Computed values

cubic Y2O3 (Ia-3), Sb on Y's site, on the Y site with 6 O neighbours at a mean 2.28 Å, net spin 0 μB at charge +2 and 1 μB at charge +1
functional: r2SCAN
remark: one charge is never the lowest (negative U); this method missed its lab check
double donor level (2+/+) above E_v: 2.86 eV
double donor level (2+/+) below E_c: 1.82 eV

ordered Mg0.25Zn0.75Se (No. 215), point defect Rh_Mg, chemically ordered alloy
functional: r²SCAN with HSE06 band edges
remark: less sure for a partly filled d or f shell; a charge may not be stable; the host's gap may be too narrow
double donor level (2+/+) above E_v: 0.28 eV
double donor level (2+/+) below E_c: 2.36 eV

4H-carborundum, P_Si-C_Si complex, Si(k) and Si(k) sites, total magnetization 1 μ_B (q = 0) and 0 μ_B (q = -1)
functional: r2SCAN
remark: one charge is never the lowest (negative U); this method missed its lab check
acceptor level (0/-) above E_v: 2.57 eV
acceptor level (0/-) below E_c: 0.03 eV

ordered In0.5Al0.5P (No. 115), point defect Mo_i
functional: HSE06
remark: a lower state may be missing; less sure for a partly filled d or f shell; a charge may not be stable; this method missed its lab check
triple donor level (3+/2+) above E_v: 0.06 eV
triple donor level (3+/2+) below E_c: 2.21 eV

wurtzite AlN (P63mc), O on N's site next to Ti on Al's site, in its lowest form at each charge
functional: HSE06
remark: not checked against measurements
acceptor level (0/-) above E_v: 5.29 eV
shift per unit pressure of the (0/-1) defect level measured from the valence band edge, E_T − E_V: 12 meV/GPa
linear pressure coefficient of E_CBM − ε(0/-1): 32 meV/GPa

ordered Ga0.75Al0.25P (No. 215), point defect Ir_Ga, chemically ordered alloy
functional: DD-RSH-CAM
remark: spin-orbit coupling matters here, and is left out; less sure for a partly filled d or f shell; a charge may not be stable; a lower state may be missing
double donor level (2+/+) above E_v: 0.25 eV
double donor level (2+/+) below E_c: 2.13 eV

gallium(III) arsenide, point defect Sn_As, total spin moment of 1 μB in the 0 charge state and 0 μB in the -1 charge state
functional: r2SCAN
remark: depends on the cell's size; this method missed its lab check
acceptor level (0/-) above E_v: 0.14 eV
acceptor level (0/-) below E_c: 0.82 eV
experiment: GaAs (F-43m): defect level above the valence band = 171 meV (for Sn, acceptor on As site), defect level above the valence band = 171 meV, or 0.171 eV (for Sn, acceptor)

magnesium aluminum oxide spinel, point defect Mn_Mg
functional: r²SCAN with HSE06 band edges
remark: less sure for a partly filled d or f shell; an unsure finite-size correction; the host's gap may be too narrow; this method missed its lab check
triple donor level (3+/2+) above E_v: 0.90 eV
triple donor level (3+/2+) below E_c: 6.28 eV

B-Nb2O5 (C2/c), vanadium (V, which isn't a vacancy) on Nb's site
functional: r²SCAN with HSE06 band edges
remark: less sure for a partly filled d or f shell; the host's gap is unsure; this method missed its lab check
acceptor level (0/-) above E_v: 2.91 eV
acceptor level (0/-) below E_c: 1.15 eV
double acceptor level (-/2-) above E_v: 3.47 eV
double acceptor level (-/2-) below E_c: 0.59 eV

ordered GeSe0.25S0.75 (No. 2), point defect Ti_Ge, chemically ordered alloy, 2i site, 3 S neighbors, mean bond length 2.44 Å
functional: r²SCAN+rVV10 with HSE06 band edges
remark: less sure for a partly filled d or f shell; a charge may not be stable; this method missed its lab check
double donor level (2+/+) above E_v: 0.05 eV
double donor level (2+/+) below E_c: 1.57 eV
transition level (0/2-) above E_v: 1.32 eV
transition level (0/2-) below E_c: 0.29 eV

cassiterite (stannic oxide), point defect Pd_Sn, global-minimum configuration found for each charge state
functional: HSE06
remark: not checked against measurements
acceptor level (0/-) above E_v: 2.85 eV
shift per unit pressure of the (0/-1) defect level measured from the valence band edge, E_T − E_V: 30 meV/GPa
linear pressure coefficient of E_CBM − ε(0/-1): 25 meV/GPa

indium(III) phosphide, point defect Cr_In, total spin moment of 3 μB in the 0 charge state and 4 μB in the -1 charge state
functional: HSE06
acceptor level (0/-) above E_v: 0.79 eV
acceptor level (0/-) below E_c: 0.56 eV
experiment: InP (F-43m): defect level above the valence band = 0.96 eV (for Cr, acceptor, substitutional, PICTS), defect level below the conduction band = 0.39 eV (for Cr, acceptor, substitutional, temperature-dependent resistivity)